Relaxed structures from a DFT study of N on Se's site at the Zn core of the 30° Shockley partial in ZnSe (F-43m)

They can include metastable forms and reference structures, such as a clean host or a free molecule. Learned potentials proposed many of the starting structures, and made any amorphous part.

The defect in the dipole's cell (NSe287Zn288, charge -1), relaxed in r2SCAN:
576
Lattice="21.4935 -19.6491 0.9503 20.2659 19.6491 -1.1305 0 0 16.0278" pbc="T T T"
Se 11.029 9.376 -0.539
Zn 27.221 10.26 -0.529
Se 27.231 12.689 -0.487
Se 15.698 6.113 -0.379
Se 22.657 6.144 -0.356
Zn 18.016 6.925 -0.357
Zn 24.946 6.985 -0.415
Se 18.004 9.381 -0.386
Se 24.924 9.419 -0.435
Zn 13.365 10.171 -0.449
Zn 20.328 10.191 -0.433
Se 20.323 12.649 -0.364
Se 13.369 12.651 -0.437
Zn 15.71 13.443 -0.372
Zn 22.638 13.487 -0.398
Zn 22.719 3.705 -0.273
Se 22.667 15.94 -0.32
Zn 18.092 16.727 -0.283
Se 25.24 -0.411 -0.073
Zn 20.608 0.419 -0.085
Zn 27.484 0.474 -0.093
Zn 13.695 0.392 -0.034
Se 16.162 -3.693 0.145
Se 23.118 -3.678 0.094
Zn 18.447 -2.861 0.084
Zn 25.423 -2.869 0.121
Se 30.204 -3.628 0.236
Se 13.912 -6.969 0.327
Se 27.867 -6.946 0.252
Zn 30.193 -6.136 0.327
Zn 11.542 -2.866 0.286
Zn 9.28 -6.148 0.539
Se 9.271 -3.732 0.612
Zn 32.56 -2.921 0.576
Se 37.239 -3.735 0.657
Zn 4.723 -2.858 0.745
Se 39.691 -0.449 0.802
Se 4.806 -0.405 0.854
Se 32.763 -0.42 0.854
Zn 2.54 0.419 0.95
Zn 37.418 0.401 0.854
Zn 9.389 0.277 1.047
Se 37.582 2.853 1.056
Zn 5.125 3.672 1.192
Zn 33.076 3.796 1.2
Se 33.059 6.211 1.268
Zn 30.738 0.674 1.405
Se 9.82 2.761 1.366
Zn 7.526 6.895 1.399
Se 30.747 3.038 1.452
Se 12.173 6.045 1.536
Zn 28.4 7.038 1.457
Se 28.395 9.459 1.467
Zn 26.079 13.506 1.533
Zn 12.177 3.536 1.591
Se 26.124 6.166 1.588
Zn 14.493 6.881 1.613
Se 14.511 9.358 1.573
Se 21.455 9.403 1.625
Zn 16.841 10.17 1.624
Zn 23.762 10.225 1.582
Se 16.85 12.638 1.64
Se 23.771 12.669 1.608
Se 16.957 2.852 1.726
Se 23.892 2.868 1.746
Zn 19.254 3.677 1.746
Zn 26.151 3.736 1.662
Se 19.188 6.125 1.664
Zn 21.491 6.959 1.652
Zn 19.181 13.45 1.653
Se 19.217 15.915 1.724
Zn 21.544 16.763 1.699
Se 21.785 -0.415 1.936
Se 28.704 -0.404 1.938
Zn 17.147 0.405 1.916
Zn 24.06 0.428 1.918
Se 14.881 -0.426 1.972
Se 24.253 -16.771 2.105
Zn 19.642 -15.953 2.133
Se 19.628 -3.682 2.097
Se 26.636 -3.667 2.149
Zn 14.971 -2.868 2.138
Zn 21.925 -2.863 2.085
Se 19.702 -13.499 2.207
Se 26.665 -13.504 2.224
Zn 22.028 -12.675 2.189
Se 22.042 -10.215 2.21
Zn 17.406 -9.391 2.247
Zn 24.366 -9.408 2.227
Se 17.381 -6.949 2.228
Se 24.355 -6.941 2.192
Zn 19.685 -6.13 2.179
Zn 26.676 -6.144 2.238
Zn 28.961 -2.892 2.195
Zn 15.117 -12.643 2.291
Se 29.032 -10.26 2.317
Se 15.093 -10.212 2.326
Se 31.363 -6.957 2.35
Zn 12.742 -6.136 2.334
Se 12.703 -3.718 2.285
Zn 31.36 -9.451 2.402
Zn 10.445 -9.387 2.479
Se 10.44 -6.965 2.527
Zn 33.705 -6.193 2.514
Se 33.74 -3.706 2.58
Zn 8.13 -2.826 2.627
Se 5.827 -3.711 2.734
Zn 36.101 -2.919 2.666
Se 36.234 -0.445 2.844
Zn 40.858 0.399 2.818
Se 1.379 -0.422 2.946
Zn 6.015 0.364 2.865
Zn 33.993 0.457 2.878
Se 8.226 -0.466 2.977
Zn 36.477 3.71 3.072
Se 6.266 2.841 3.197
Se 34.149 2.885 3.181
Zn 31.9 7.029 3.291
Zn 8.669 3.502 3.384
Se 8.679 6.034 3.407
Zn 29.545 3.835 3.474
Se 29.581 6.241 3.45
Zn 10.999 6.873 3.519
Se 11.025 9.366 3.471
Zn 27.222 10.26 3.491
Se 27.231 12.688 3.524
Se 13.436 2.8 3.634
Se 15.695 6.105 3.628
Zn 24.946 6.985 3.6
Se 18.003 9.377 3.639
Se 24.924 9.419 3.585
Zn 13.361 10.166 3.579
Se 13.367 12.647 3.574
Zn 22.637 13.485 3.632
Se 27.326 2.898 3.675
Zn 15.731 3.642 3.705
Zn 22.72 3.706 3.748
Se 22.657 6.145 3.664
Zn 18.013 6.92 3.672
Zn 20.327 10.19 3.688
Se 20.322 12.648 3.661
Zn 15.707 13.44 3.651
Se 22.667 15.939 3.693
Zn 18.091 16.726 3.747
Se 20.438 2.86 3.766
Se 11.444 -0.511 3.861
Se 18.326 -0.415 3.939
Se 25.24 -0.408 3.947
Zn 20.604 0.418 3.924
Zn 27.485 0.476 3.916
Zn 13.652 0.327 3.98
Se 20.768 -16.789 4.127
Zn 23.106 -15.957 4.112
Se 23.119 -3.677 4.104
Zn 18.442 -2.86 4.091
Zn 25.424 -2.867 4.133
Se 23.173 -13.493 4.189
Zn 18.564 -12.668 4.218
Zn 25.51 -12.687 4.221
Se 18.564 -10.219 4.245
Se 25.533 -10.216 4.235
Zn 20.881 -9.4 4.215
Se 20.861 -6.946 4.187
Zn 16.206 -6.126 4.233
Zn 23.173 -6.136 4.188
Se 16.154 -3.687 4.151
Se 30.205 -3.627 4.241
Se 16.244 -13.496 4.281
Zn 13.927 -9.391 4.341
Zn 27.867 -9.425 4.301
Se 13.909 -6.963 4.332
Se 27.866 -6.94 4.255
Zn 30.194 -6.134 4.333
Zn 11.559 -2.845 4.327
Se 11.611 -10.198 4.472
Zn 9.276 -6.134 4.553
Se 9.27 -3.725 4.611
Zn 32.56 -2.921 4.581
Se 37.238 -3.736 4.669
Zn 4.722 -2.86 4.76
Se 39.692 -0.45 4.814
Se 4.806 -0.407 4.878
Se 32.764 -0.42 4.86
Zn 37.419 0.4 4.861
Zn 2.54 0.417 4.965
Se 37.583 2.853 5.062
Zn 5.113 3.675 5.186
Zn 33.079 3.796 5.206
Se 33.062 6.21 5.276
Zn 30.739 0.672 5.413
Se 9.903 2.768 5.441
Zn 7.518 6.907 5.376
Se 30.75 3.036 5.459
Se 12.195 6.091 5.543
Zn 28.394 7.042 5.469
Se 28.372 9.46 5.497
Zn 26.072 13.507 5.543
Zn 12.213 3.608 5.591
Se 26.119 6.172 5.603
Zn 14.517 6.906 5.624
Se 14.543 9.377 5.592
Zn 23.755 10.207 5.617
Se 23.77 12.665 5.626
Se 16.954 2.855 5.73
Zn 26.147 3.744 5.674
Se 19.192 6.134 5.682
Zn 21.505 6.978 5.683
Se 21.449 9.412 5.73
Zn 16.893 10.171 5.68
Se 16.856 12.639 5.657
Zn 19.201 13.41 5.708
Se 19.219 15.891 5.743
Zn 21.537 16.757 5.712
Zn 10.275 0.278 5.77
Se 23.882 2.894 5.777
Zn 19.249 3.692 5.755
Se 21.786 -0.407 5.945
Se 28.705 -0.406 5.946
Zn 17.148 0.41 5.93
Zn 24.055 0.452 5.932
Se 14.884 -0.429 5.99
Se 24.245 -16.772 6.113
Zn 19.643 -15.953 6.138
Se 19.629 -3.677 6.103
Zn 21.926 -2.857 6.092
Se 19.703 -13.499 6.214
Se 26.659 -13.502 6.226
Zn 22.029 -12.676 6.196
Se 22.043 -10.216 6.218
Zn 24.368 -9.409 6.235
Se 17.382 -6.947 6.233
Se 24.356 -6.943 6.2
Zn 19.686 -6.126 6.186
Zn 26.677 -6.148 6.247
Se 26.638 -3.67 6.157
Zn 14.979 -2.867 6.157
Zn 28.962 -2.893 6.201
Zn 15.118 -12.643 6.296
Se 29.024 -10.254 6.315
Se 15.097 -10.211 6.332
Zn 17.409 -9.389 6.254
Se 12.714 -3.733 6.304
Zn 31.353 -9.453 6.407
Se 31.36 -6.958 6.355
Zn 12.741 -6.153 6.35
Zn 10.426 -9.393 6.495
Se 10.436 -6.972 6.534
Zn 33.701 -6.192 6.522
Se 33.737 -3.705 6.586
Zn 8.159 -2.863 6.647
Se 5.841 -3.704 6.743
Zn 36.097 -2.917 6.674
Zn 40.855 0.407 6.826
Se 8.215 -0.441 6.904
Se 36.233 -0.444 6.85
Zn 5.981 0.435 6.876
Zn 33.992 0.458 6.884
Se 1.371 -0.425 6.955
Zn 36.477 3.711 7.078
Se 6.276 2.881 7.194
Se 34.149 2.886 7.188
Zn 31.9 7.028 7.298
Zn 8.676 3.617 7.373
Se 8.671 6.102 7.401
Zn 29.547 3.834 7.479
Se 29.583 6.238 7.456
Zn 11.009 6.883 7.532
Se 11.02 9.375 7.477
Zn 27.152 10.252 7.519
Se 27.217 12.681 7.534
Se 13.454 2.833 7.641
Se 15.705 6.119 7.639
Zn 24.919 7.01 7.599
Zn 13.352 10.172 7.577
Se 13.364 12.653 7.58
Se 27.33 2.897 7.68
Zn 15.759 3.662 7.721
Se 22.624 6.216 7.729
Zn 18.019 6.953 7.698
Se 18.093 9.397 7.676
Se 24.85 9.433 7.656
Se 20.337 12.564 7.696
Zn 15.705 13.444 7.661
Zn 22.613 13.473 7.658
Se 22.664 15.93 7.699
Zn 18.086 16.737 7.744
Se 20.441 2.878 7.772
Zn 22.702 3.778 7.774
Se 11.453 -0.466 7.94
Se 18.336 -0.407 7.947
Se 25.243 -0.411 7.948
Zn 20.611 0.437 7.933
Zn 27.486 0.476 7.923
Zn 13.695 0.394 7.983
Zn 20.537 10.049 8.038
Se 20.769 -16.784 8.135
Zn 23.108 -15.954 8.122
Se 23.119 -3.676 8.109
Zn 18.449 -2.853 8.099
Zn 25.424 -2.868 8.137
Se 23.176 -13.492 8.197
Zn 18.564 -12.667 8.225
Zn 25.514 -12.691 8.231
Se 25.533 -10.219 8.244
Zn 20.881 -9.399 8.221
Se 20.861 -6.945 8.193
Zn 16.21 -6.127 8.24
Zn 23.173 -6.135 8.194
Se 16.165 -3.688 8.161
Se 30.204 -3.629 8.248
Se 16.245 -13.495 8.287
Se 18.565 -10.218 8.252
Zn 13.931 -9.396 8.348
Zn 27.869 -9.436 8.313
Se 13.915 -6.968 8.344
Se 27.867 -6.948 8.264
Zn 30.192 -6.136 8.339
Zn 11.538 -2.867 8.303
Se 11.615 -10.2 8.475
Zn 9.267 -6.156 8.558
Se 9.267 -3.739 8.627
Zn 32.559 -2.921 8.589
Se 37.235 -3.731 8.674
Zn 4.718 -2.868 8.765
Se 39.689 -0.442 8.819
Se 4.805 -0.413 8.87
Se 32.765 -0.42 8.866
Zn 37.415 0.404 8.868
Zn 2.541 0.417 8.966
Zn 9.388 0.269 9.066
Se 37.581 2.856 9.07
Zn 5.125 3.67 9.207
Zn 33.079 3.795 9.214
Se 33.063 6.21 9.282
Zn 30.739 0.672 9.419
Se 9.82 2.755 9.382
Zn 7.524 6.893 9.413
Se 30.751 3.036 9.466
Zn 28.386 7.036 9.471
Se 28.384 9.455 9.481
Zn 26.017 13.454 9.548
Zn 12.177 3.535 9.605
Se 12.172 6.044 9.55
Se 26.114 6.175 9.602
Zn 14.492 6.884 9.627
Se 14.511 9.36 9.587
N 21.464 9.398 9.639
Zn 23.303 10.073 9.615
Zn 16.852 10.15 9.638
Se 23.726 12.568 9.624
Se 16.987 2.884 9.74
Zn 26.15 3.752 9.675
Se 19.263 6.203 9.677
Zn 21.471 7.442 9.655
Se 16.855 12.634 9.654
Zn 19.202 13.448 9.668
Se 19.214 15.915 9.739
Zn 21.54 16.761 9.713
Se 23.891 2.883 9.76
Zn 19.283 3.755 9.759
Se 21.787 -0.408 9.95
Zn 17.157 0.433 9.93
Zn 24.058 0.444 9.932
Se 14.892 -0.413 9.987
Se 28.706 -0.406 9.952
Se 24.253 -16.772 10.12
Zn 19.642 -15.952 10.146
Se 19.63 -3.677 10.111
Zn 21.927 -2.857 10.099
Se 19.702 -13.498 10.221
Se 26.663 -13.506 10.239
Zn 22.028 -12.675 10.203
Se 22.043 -10.215 10.224
Zn 24.367 -9.408 10.241
Se 17.383 -6.947 10.242
Se 24.356 -6.942 10.206
Zn 19.687 -6.126 10.193
Se 26.638 -3.67 10.162
Zn 14.973 -2.857 10.152
Zn 28.962 -2.894 10.208
Zn 15.119 -12.643 10.304
Se 29.025 -10.262 10.331
Se 15.099 -10.212 10.34
Zn 17.41 -9.389 10.262
Zn 12.739 -6.134 10.348
Zn 26.677 -6.147 10.251
Se 12.706 -3.714 10.299
Zn 31.351 -9.451 10.416
Se 31.357 -6.957 10.364
Zn 10.432 -9.388 10.493
Se 10.438 -6.966 10.541
Zn 33.699 -6.191 10.528
Se 33.736 -3.704 10.594
Zn 8.109 -2.849 10.639
Se 5.808 -3.749 10.748
Zn 36.096 -2.914 10.68
Zn 40.858 0.405 10.832
Se 36.232 -0.442 10.858
Zn 6.013 0.359 10.88
Zn 33.991 0.459 10.892
Se 8.218 -0.486 10.988
Se 1.377 -0.422 10.96
Zn 36.476 3.712 11.086
Se 6.266 2.836 11.21
Se 34.148 2.886 11.196
Zn 20.539 10.047 11.244
Zn 31.9 7.028 11.303
Zn 8.668 3.501 11.397
Se 8.676 6.032 11.42
Zn 29.546 3.834 11.486
Se 29.583 6.239 11.459
Zn 10.997 6.872 11.531
Se 11.016 9.366 11.482
Se 24.847 9.427 11.528
Zn 27.15 10.252 11.471
Se 27.217 12.68 11.532
Se 13.442 2.804 11.646
Se 15.703 6.113 11.637
Se 22.619 6.209 11.603
Zn 18.016 6.951 11.644
Zn 24.914 7.003 11.614
Se 18.091 9.396 11.606
Zn 13.349 10.168 11.58
Se 13.362 12.65 11.585
Se 20.339 12.56 11.628
Zn 15.704 13.443 11.646
Zn 22.613 13.473 11.606
Se 27.329 2.896 11.683
Zn 15.738 3.652 11.712
Zn 22.704 3.773 11.728
Se 22.664 15.93 11.703
Zn 18.085 16.738 11.749
Se 20.441 2.877 11.774
Se 11.443 -0.509 11.872
Zn 20.607 0.434 11.934
Zn 27.487 0.476 11.928
Se 18.33 -0.406 11.95
Se 25.244 -0.413 11.952
Zn 13.652 0.33 11.991
Se 20.769 -16.784 12.141
Zn 23.107 -15.956 12.126
Se 23.12 -3.678 12.116
Zn 18.443 -2.853 12.103
Zn 25.426 -2.871 12.144
Se 23.173 -13.493 12.203
Zn 18.565 -12.667 12.233
Zn 25.509 -12.687 12.235
Zn 20.882 -9.4 12.229
Se 20.862 -6.946 12.2
Zn 16.206 -6.122 12.245
Zn 23.174 -6.136 12.202
Se 16.156 -3.682 12.163
Se 16.245 -13.495 12.296
Se 18.566 -10.219 12.26
Se 25.531 -10.216 12.25
Zn 27.865 -9.425 12.317
Se 13.91 -6.961 12.344
Se 27.865 -6.941 12.27
Zn 30.192 -6.134 12.348
Se 30.204 -3.628 12.256
Zn 11.553 -2.845 12.337
Zn 13.929 -9.39 12.352
Se 11.614 -10.2 12.477
Zn 9.263 -6.141 12.562
Se 9.265 -3.73 12.622
Zn 32.559 -2.92 12.596
Se 37.234 -3.732 12.679
Zn 4.717 -2.869 12.767
Se 39.689 -0.441 12.826
Se 4.804 -0.414 12.891
Se 32.764 -0.419 12.875
Zn 37.415 0.404 12.875
Zn 2.54 0.416 12.977
Se 37.581 2.856 13.078
Zn 5.113 3.675 13.198
Zn 33.078 3.796 13.221
Se 33.061 6.211 13.289
Zn 30.739 0.672 13.427
Zn 7.518 6.908 13.389
Se 9.903 2.769 13.453
Se 30.75 3.036 13.474
Zn 28.392 7.04 13.473
Se 21.447 9.41 13.548
Se 28.367 9.459 13.464
Zn 26.072 13.507 13.549
Zn 12.213 3.609 13.601
Se 12.195 6.092 13.554
Se 26.117 6.168 13.601
Zn 14.518 6.907 13.625
Zn 21.507 6.976 13.646
Se 14.543 9.378 13.582
Zn 16.893 10.173 13.594
Zn 23.753 10.208 13.579
Se 16.858 12.64 13.65
Se 23.771 12.666 13.618
Zn 19.203 13.411 13.625
Se 16.954 2.855 13.742
Se 23.882 2.886 13.745
Zn 26.146 3.74 13.678
Se 19.192 6.135 13.675
Se 19.219 15.892 13.732
Zn 21.536 16.759 13.714
Zn 10.275 0.279 13.781
Zn 19.249 3.693 13.762
Zn 17.148 0.41 13.941
Zn 24.055 0.446 13.93
Se 14.884 -0.428 14.002
Se 21.785 -0.41 13.952
Se 28.706 -0.406 13.959
Se 24.246 -16.772 14.127
Se 19.629 -3.679 14.114
Zn 21.926 -2.859 14.104
Zn 19.643 -15.952 14.153
Se 19.702 -13.498 14.229
Se 26.659 -13.502 14.239
Zn 22.029 -12.676 14.211
Se 22.043 -10.216 14.232
Se 17.382 -6.947 14.245
Se 24.356 -6.943 14.214
Zn 19.686 -6.127 14.199
Se 26.639 -3.671 14.17
Zn 14.978 -2.867 14.169
Zn 28.962 -2.893 14.216
Zn 15.118 -12.642 14.311
Se 29.024 -10.253 14.33
Se 15.096 -10.211 14.345
Zn 17.408 -9.39 14.267
Zn 24.368 -9.409 14.25
Zn 26.677 -6.149 14.262
Se 12.712 -3.732 14.314
Zn 31.353 -9.453 14.421
Se 31.359 -6.958 14.371
Zn 12.74 -6.152 14.36
Zn 10.422 -9.394 14.491
Se 10.435 -6.972 14.541
Zn 33.701 -6.191 14.533
Se 33.736 -3.705 14.602
Zn 8.159 -2.861 14.658
Zn 36.096 -2.916 14.686
Se 5.841 -3.703 14.754
Zn 40.855 0.407 14.839
Se 8.215 -0.439 14.917
Se 36.233 -0.443 14.865
Zn 5.981 0.437 14.885
Zn 33.991 0.458 14.9
Se 1.37 -0.424 14.967
Zn 36.476 3.711 15.094
Se 6.277 2.882 15.207
Se 34.148 2.886 15.203
Zn 31.898 7.029 15.31
Zn 8.677 3.621 15.384
Se 8.673 6.105 15.414
Zn 29.544 3.835 15.492
Se 29.58 6.24 15.464
Zn 11.012 6.884 15.544
Se 13.448 2.831 15.653
Se 27.325 2.896 15.689
Zn 15.752 3.654 15.728
Se 20.437 2.86 15.78
Se 11.453 -0.465 15.952
Se 18.332 -0.416 15.958
Se 20.769 -16.784 16.149
Zn 23.108 -15.954 16.136
Se 23.176 -13.492 16.211
Zn 18.564 -12.668 16.24
Zn 25.515 -12.69 16.245
Zn 20.88 -9.4 16.235
Se 20.86 -6.946 16.206
Zn 23.172 -6.136 16.208
Se 16.243 -13.495 16.303
Se 18.563 -10.218 16.267
Se 25.534 -10.218 16.259
Zn 27.871 -9.435 16.329
Zn 16.208 -6.131 16.252
Zn 13.926 -9.397 16.358
Se 11.607 -10.199 16.48
